## calcium ferrite-type MgAl2O4 (Pnma)
DFT-r2SCAN results
magnetic moment: 0.00 μB/atom

## KSeO$_2$F (potassium fluoroselenite) (P2$_1$/m)
r2SCAN+rVV10 results
magnetic moment: 0.00 μB/atom

## Pd$_3$Pb$_2$Te (Cmcm)
DFT-r2SCAN results
magnetic moment: 0.00 μB/atom

## Cu(ClO$_3$)$_2$ (P2$_1$)
r2SCAN+U results
remark: the magnetic order is undecided
magnetic moment: 0.11 μB/atom

## Hf$_2$MoAl$_3$ (P6$_3$/mmc)
DFT-r2SCAN results
remark: the magnetic order is undecided
magnetic moment: 0.00 μB/atom

## CaZnTeS (P3m1)
DFT-r2SCAN results
magnetic moment: 0.00 μB/atom

## stannite Cu2HgGeS4 (I-42m)
DFT-HSE06 results
magnetic moment: 0.00 μB/atom

## SrAg$_2$GeS$_4$ (I$\bar{4}$2m)
DFT-HSE06 results
magnetic moment: 0.00 μB/atom

## BiAl2S4 (P4/nnc, no. 126)
r2SCANh results
magnetic moment: 0.00 μB/atom

## HfS$_3$ (hafnium trisulfide) (P2$_1$/m)
rev-vdW-DF2 results
magnetic moment: 0.00 μB/atom

## GeV$_3$O$_9$ (C2/c)
r2SCANh results
remark: the magnetic order is undecided
magnetic moment: 0.08 μB/atom

## Ca$_2$AlO$_4$ (I4/mmm)
DFT-r2SCAN results
magnetic moment: 0.14 μB/atom

## ZnBe$_3$Te$_4$ (I$\bar{4}$2m)
r2SCAN+rVV10 results
magnetic moment: 0.00 μB/atom

## PtSbTe (P213)
optB86b-vdW results
magnetic moment: 0.00 μB/atom

## Ca2Al3Sn (Cm)
DFT-r2SCAN results
magnetic moment: 0.00 μB/atom

## CdSbSe$_2$Cl (Pnma)
r2SCAN+rVV10 results
magnetic moment: 0.00 μB/atom

## MoGaGe (Fdd2)
DFT-r2SCAN results
magnetic moment: 0.00 μB/atom

## MgHgO2 (R-3m)
DFT-HSE06 results
magnetic moment: 0.00 μB/atom

## ordered Hf$_{0.5}$Zr$_{2.5}$Si$_2$ (Amm2)
DFT-r2SCAN results
magnetic moment: 0.00 μB/atom

## sarcopside ferrous phosphate (P2$_1$/c)
r2SCAN+U results
remark: the magnetic order is undecided
magnetic moment: 0.31 μB/atom

## BaBiBS$_4$ (P$\bar{1}$)
DFT-r2SCAN results
magnetic moment: 0.00 μB/atom

## Ca$_2$ScO$_3$ (P$\bar{3}$m1)
vdW-DF-cx results
magnetic moment: 0.00 μB/atom

## Pb5Zr3Ti2O15 (Cm)
r2SCANh results
magnetic moment: 0.00 μB/atom

## Ba$_6$Mg$_{23}$ (Fm$\bar{3}$m)
DFT-r2SCAN results
remark: the magnetic order is undecided
magnetic moment: 0.03 μB/atom

## MnHf$_8$Te$_6$ (Pmmn)
DFT-r2SCAN results
remark: the magnetic order is undecided
magnetic moment: 0.00 μB/atom

## ordered In$_{0.5}$Al$_{0.5}$As (R3m)
DFT-HSE06 results
magnetic moment: 0.00 μB/atom

## Sr$_2$(CN$_2$)F$_2$ (P$\bar{3}$m1)
DFT-HSE06 results
magnetic moment: 0.00 μB/atom

## TaCoNi$_2$ (Pmmn)
DFT-r2SCAN results
magnetic moment: 0.00 μB/atom

## ScCrCl$_6$ (P$\bar{3}$1c)
r2SCAN+U+rVV10 results
remark: the magnetic order is undecided
magnetic moment: 0.00 μB/atom

## BaYCu$_{10}$ (Pmmm)
DFT-r2SCAN results
magnetic moment: 0.00 μB/atom

## Pt7AgSb2 (I4/mmm)
DFT-r2SCAN results
magnetic moment: 0.00 μB/atom

## VO (vanadium monoxide) (Pmmn)
DFT-r2SCAN results
magnetic moment: 0.00 μB/atom